Simulation summary

| Formula | Case | Theory | Remark | Result |
|---|---|---|---|---|
| clean (0001) facet of Co | reaction HfCl4 → HfCl3* + Cl* at a full inhibitor layer of butanethiol (bound by BuSH → C4H9S* + ½ H2; 6.1 per nm²), less one molecule per cell,, 1.47 nm² cell, gas at 10 Pa | transition-state theory on optB88-vdW//r2SCAN+rVV10 | not checked against measurements; from a constrained structure, not a true saddle; the top may be a constrained point on the way into the layer; with estimated vibrations | Arrhenius activation energy at 250 °C, relative to the adsorbed state 1.10 eV; lg(k/s⁻¹) for the reaction starting from the adsorbed state, 250 °C 1.5; log10 of the rate constant of the reverse reaction in s⁻¹ at 250 °C 4.2; log10 of the forward turnover frequency in s⁻¹ at 250 °C, neglecting the reverse reaction -6.3 |
| a-SiO2 slab with 4.1 surface OH per nm² | reaction O-H* + HfCl4 → O-HfCl3* + HCl at a full inhibitor layer of methanesulfonic acid (bound by MeSO3H + OH* → CH3SO3* + H2O; 3.4 per nm²), less one molecule per cell,, 1.45 nm² cell, gas at 10 Pa | transition-state theory on ωB97M-V//r2SCAN+rVV10 | not checked against measurements; one patch of a glass that a learned potential made; the slab has a lower form; with estimated vibrations | Arrhenius activation energy at 250 °C, relative to the adsorbed state 0.95 eV; lg(k/s⁻¹) for the reaction starting from the adsorbed state, 250 °C 3.9; log10 of the rate constant of the reverse reaction in s⁻¹ at 250 °C 11.0; log10 of the reactive sticking coefficient at 250 °C -0.6 |
| a-HfO2 slab with 6.7 surface OH per nm² | reaction MoCl5 → MoCl4* + Cl* at a full inhibitor layer of acetic acid (bound by AcOH + OH* → C2H3O2* + H2O; 6.7 per nm²), 1.19 nm² cell, gas at 10 Pa | transition-state theory on r2SCAN+rVV10 | not checked against measurements; from a constrained structure, not a true saddle; one patch of a glass that a learned potential made; with estimated vibrations | Arrhenius activation energy at 400 °C, relative to the adsorbed state 5.11 eV; log10(ν / s⁻¹) of the reaction out of the adsorbed state at 400 °C 13.2; lg(k/s⁻¹) for the reaction starting from the adsorbed state, 400 °C -25.1; log10 of the reactive sticking coefficient at 400 °C -34.4 |
| a-Ta2O5 slab with 4.7 surface OH per nm² | reaction O-H* + Hf(NMe2)4 → O-Hf(NMe2)3* + HNMe2 (Hf(NMe2)4 = tetrakis(dimethylamido)hafnium) at a full inhibitor layer of acetylacetone (enol) (bound by Hacac + OH* → C5H7O2* + H2O; 3.1 per nm²), 1.27 nm² cell, gas at 10 Pa | transition-state theory on rev-vdW-DF2//r2SCAN+rVV10 | not checked against measurements; from a constrained structure, not a true saddle; one patch of a glass that a learned potential made; the slab has a lower form; with estimated vibrations | Arrhenius activation energy at 250 °C, relative to the adsorbed state 0.70 eV; lg(k/s⁻¹) for the reaction starting from the adsorbed state, 250 °C 1.7; log10 of the rate constant of the reverse reaction in s⁻¹ at 250 °C 5.4; log10 of the reactive sticking coefficient at 250 °C -11.4 |
| bare Cu(111) | reaction Zr(NMe2)4 → C8H23N4Zr* + H* (by C-H scission; Zr(NMe2)4 = tetrakis(dimethylamido)zirconium) at a full inhibitor layer of acetic acid (bound by AcOH → C2H3O2* + ½ H2; 6.7 per nm²), 1.48 nm² cell, gas at 10 Pa | transition-state theory on optB88-vdW//r2SCAN+rVV10 | not checked against measurements; an unconfirmed saddle; the inhibitors move aside, over an unknown barrier; with estimated vibrations | Arrhenius activation energy at 250 °C, relative to the adsorbed state 1.09 eV; lg(k/s⁻¹) for the reaction starting from the adsorbed state, 250 °C 0.2; log10 of the rate constant of the reverse reaction in s⁻¹ at 250 °C 5.1; log10 of the reactive sticking coefficient at 250 °C -12.4 |
| clean (110) facet of W | reaction Mo(MeCp)(CO)2(NO) → O* + C8H7MoNO2* (Mo(MeCp)(CO)2(NO) = dicarbonyl(methylcyclopentadienyl)(nitrosyl)molybdenum) at a full inhibitor layer of aniline (bound by aniline → C6H6N* + ½ H2; 2.0 per nm²), less one molecule per cell,, 1.48 nm² cell, gas at 10 Pa | transition-state theory on optB88-vdW//r2SCAN+rVV10 | not checked against measurements; with estimated vibrations | Arrhenius activation energy at 250 °C, relative to the adsorbed state 0.48 eV; lg(k/s⁻¹) for the reaction starting from the adsorbed state, 250 °C 8.5; log10 of the rate constant of the reverse reaction in s⁻¹ at 250 °C -19.3; log10 of the reactive sticking coefficient at 250 °C 0.0 |
| bare Ru(0001) | reaction HfCp(NMe2)3 → C11H22HfN3* + H* (by C-H scission; HfCp(NMe2)3 = (cyclopentadienyl)tris(dimethylamido)hafnium) at a full inhibitor layer of 1,3-dimethylimidazol-2-ylidene (bound by IMe → C5H7N2* + ½ H2; 3.8 per nm²), less one molecule per cell,, 1.57 nm² cell, gas at 10 Pa | transition-state theory on r2SCAN+rVV10 | not checked against measurements; with estimated vibrations | Arrhenius activation energy at 250 °C, relative to the adsorbed state 1.34 eV; log10(ν / s⁻¹) of the reaction out of the adsorbed state at 250 °C 8.4; lg(k/s⁻¹) for the reaction starting from the adsorbed state, 250 °C -4.5; log10 of the reactive sticking coefficient at 250 °C -13.6 |
| amorphous Al2O3 with 7.2 OH per nm² | reaction O-[C2H6ClSi]* + MoO2Cl2 → O-MoOCl2(O[C2H6ClSi])* at a full inhibitor layer of dichlorodimethylsilane (bound by SiMe2Cl2 + H* → SiC2H6Cl* + HCl; 3.6 per nm²), less one molecule per cell,, 1.11 nm² cell, gas at 10 Pa | transition-state theory on r2SCAN+rVV10 | not checked against measurements; one patch of a glass that a learned potential made; the slab has a lower form; with estimated vibrations | Arrhenius activation energy at 400 °C, relative to the adsorbed state 0.81 eV; log10(ν / s⁻¹) of the reaction out of the adsorbed state at 400 °C 11.4; lg(k/s⁻¹) for the reaction starting from the adsorbed state, 400 °C 5.4; log10 of the rate constant of the reverse reaction in s⁻¹ at 400 °C 3.2; log10 of the forward turnover frequency in s⁻¹ at 400 °C, neglecting the reverse reaction -3.1 |
| clean (110) facet of Mo | reaction MoCl5 → MoCl4* + Cl* at a full inhibitor layer of butanoic acid (bound by nPrCOOH → C4H7O* + O* + ½ H2; 3.9 per nm²), 1.54 nm² cell, gas at 10 Pa | transition-state theory on optB88-vdW//r2SCAN+rVV10 | not checked against measurements; from a constrained structure, not a true saddle; the adsorbed precursor is ionized, so this holds only at about one per cell; the inhibitors move aside, over an unknown barrier; the top may be a constrained point on the way into the layer; with estimated vibrations | Arrhenius activation energy at 400 °C, relative to the adsorbed state 0.27 eV; lg(k/s⁻¹) for the reaction starting from the adsorbed state, 400 °C 10.4; log10 of the forward turnover frequency in s⁻¹ at 400 °C, neglecting the reverse reaction 4.1 |
| (3 NH2 + 1 NH3) per 4 top Al atoms on AlN(0001) | reaction Mo(C6H6)2 → Mo(C6H6)* + C6H6, 1.00 nm² cell, gas at 10 Pa | transition-state theory on optB88-vdW//r2SCAN+rVV10 | r2SCAN+rVV10 missed its lab check on sticking probabilities; a lower path may exist; an upper limit; from a constrained structure, not a true saddle; the polar slab has an unscreened field; with estimated vibrations | Arrhenius activation energy at 250 °C, relative to the adsorbed state 1.82 eV; lg(k/s⁻¹) for the reaction starting from the adsorbed state, 250 °C -5.5 |
| amorphous Si3N4 with 4.3 NH2 and 4.3 NH per 100 Å² of surface | reaction Mo(MeCp)(CO)2(NO) → Mo(MeCp)(CO)(NO)* + CO (Mo(MeCp)(CO)2(NO) = dicarbonyl(methylcyclopentadienyl)(nitrosyl)molybdenum), 1.16 nm² cell, gas at 10 Pa | transition-state theory on r2SCAN+rVV10 | this method missed its lab check on sticking probabilities; its edge-sharing tetrahedra may be unusually reactive; one patch of a glass that a learned potential made; the slab has a lower form | Arrhenius activation energy at 250 °C, relative to the adsorbed state 1.26 eV; log10(ν / s⁻¹) of the reaction out of the adsorbed state at 250 °C 12.5; lg(k/s⁻¹) for the reaction starting from the adsorbed state, 250 °C 0.4; log10 of the rate constant of the reverse reaction in s⁻¹ at 250 °C 7.3; log10 of the reactive sticking coefficient at 250 °C -10.3 |
| a-TiO2 slab with 4.1 surface OH per nm² | reaction MoCl5 → MoCl4* + Cl* at a full inhibitor layer of acetic acid (bound by AcOH + OH* → C2H3O2* + H2O; 4.1 per nm²), 1.46 nm² cell, gas at 10 Pa | transition-state theory on HSE06-D3(BJ)//r2SCAN+rVV10 | not checked against measurements; one patch of a glass that a learned potential made; with estimated vibrations | Arrhenius activation energy at 400 °C, relative to the adsorbed state 0.71 eV; lg(k/s⁻¹) for the reaction starting from the adsorbed state, 400 °C 7.9; log10 of the rate constant of the reverse reaction in s⁻¹ at 400 °C 11.1; log10 of the forward turnover frequency in s⁻¹ at 400 °C, neglecting the reverse reaction 1.2 |
| bare TiN(100) | reaction [C2H5O]* + Ru(EtCp)2 → EtCp* + [C2H5O]Ru(EtCp) (Ru(EtCp)2 = bis(ethylcyclopentadienyl)ruthenium) at a full inhibitor layer of ethanol (bound by EtOH → C2H5O* + ½ H2; 6.7 per nm²), less one molecule per cell,, 1.78 nm² cell, gas at 10 Pa | transition-state theory on optB88-vdW//r2SCAN+rVV10 | not checked against measurements; a lower path may exist; from a constrained structure, not a true saddle; its electronic state is in doubt; with estimated vibrations | Arrhenius activation energy at 250 °C, relative to the adsorbed state 5.98 eV; lg(k/s⁻¹) for the reaction starting from the adsorbed state, 250 °C -44.1 |
| clean (111) facet of Pt | reaction [C6H6N]H* + Hf(NMe2)4 → [C6H6N]Hf(NMe2)3* + HNMe2 (Hf(NMe2)4 = tetrakis(dimethylamido)hafnium) at a full inhibitor layer of aniline (bound by aniline → aniline*; 1.8 per nm²), 1.67 nm² cell, gas at 10 Pa | transition-state theory on r2SCAN+rVV10 | not checked against measurements; with estimated vibrations | Arrhenius activation energy at 250 °C, relative to the adsorbed state 0.68 eV; log10(ν / s⁻¹) of the reaction out of the adsorbed state at 250 °C 13.1; lg(k/s⁻¹) for the reaction starting from the adsorbed state, 250 °C 6.5; log10 of the rate constant of the reverse reaction in s⁻¹ at 250 °C 3.6; Arrhenius activation energy for product desorption into the gas phase at 250 °C 1.06 eV; log10 of the product desorption prefactor in s⁻¹ (250 °C) 17.5 |
| clean (001) surface of C54-TiSi2 | reaction Ru(tmm)(CO)3 → Ru(tmm)(CO)2* + CO* (Ru(tmm)(CO)3 = tricarbonyl(trimethylenemethane)ruthenium) at a full inhibitor layer of acetylacetone (enol) (bound by Hacac → C5H7O2* + H*; 2.6 per nm²), less one molecule per cell,, 1.57 nm² cell, gas at 10 Pa | transition-state theory on r2SCAN+rVV10 | not checked against measurements; from a constrained structure, not a true saddle; the inhibitors move aside, over an unknown barrier; the slab has a lower form; with estimated vibrations | Arrhenius activation energy at 250 °C, relative to the adsorbed state 0.21 eV; log10(ν / s⁻¹) of the reaction out of the adsorbed state at 250 °C 13.1; lg(k/s⁻¹) for the reaction starting from the adsorbed state, 250 °C 11.1; log10 of the forward turnover frequency in s⁻¹ at 250 °C, neglecting the reverse reaction 4.2 |
| hydroxylated monoclinic ZrO2(-111), with 4.5 bridging OH per nm² | reaction Ru(tmm)(CO)3 → Ru(tmm)(CO)2* + CO (Ru(tmm)(CO)3 = tricarbonyl(trimethylenemethane)ruthenium) at a full inhibitor layer of butanal (bound by butanal + H* → C4H9O*; 3.0 per nm²), less one molecule per cell,, 1.33 nm² cell, gas at 10 Pa | transition-state theory on ωB97M-V//r2SCAN+rVV10 | not checked against measurements; with estimated vibrations | Arrhenius activation energy at 250 °C, relative to the adsorbed state 1.93 eV; lg(k/s⁻¹) for the reaction starting from the adsorbed state, 250 °C -5.5; log10 of the rate constant of the reverse reaction in s⁻¹ at 250 °C 10.1; log10 of the reactive sticking coefficient at 250 °C -13.9 |
| native oxide of molybdenum, modeled as amorphous MoO3 with 4.1 OH per nm² | reaction Ru(chd)(CO)3 → Ru(chd)(CO)2* + CO (Ru(chd)(CO)3 = tricarbonyl(1,3-cyclohexadiene)ruthenium), 1.46 nm² cell, gas at 10 Pa | transition-state theory on r2SCAN+rVV10 | this method missed its lab check on sticking probabilities; an electron probably moves on adsorption; from a constrained structure, not a true saddle; one patch of a glass that a learned potential made; with estimated vibrations | Arrhenius activation energy at 250 °C, relative to the adsorbed state 1.03 eV; log10(ν / s⁻¹) of the reaction out of the adsorbed state at 250 °C 12.6; lg(k/s⁻¹) for the reaction starting from the adsorbed state, 250 °C 2.7 |
| (110)-oriented silicon terminated with one hydrogen per topmost surface atom | reaction PH2(tBu) → PH(tBu)* + H* (opening one of the surface's Si-Si bonds; PH2(tBu) = (tert-butyl)phosphine), 1.25 nm² cell, gas at 10 Pa | transition-state theory on rev-vdW-DF2//r2SCAN+rVV10 | this method missed its lab check on sticking probabilities | Arrhenius activation energy at 250 °C, relative to the adsorbed state 1.49 eV; lg(k/s⁻¹) for the reaction starting from the adsorbed state, 250 °C -2.6; log10 of the rate constant of the reverse reaction in s⁻¹ at 250 °C 2.3; log10 of the forward turnover frequency in s⁻¹ at 250 °C, neglecting the reverse reaction -12.2 |